DFT results

## SiCl4 on the bare ruthenium (0001) surface, undissociated, 0.99 molecules/nm²
r²SCAN+rVV10 results
remark: at best metastable, as a reacted form is lower in r2SCAN+rVV10
minimum Cl-Ru distance between adsorbate Cl and surface Ru: 2.65 angstrom
largest Δr(Si–Cl) upon adsorption: 0.018 angstrom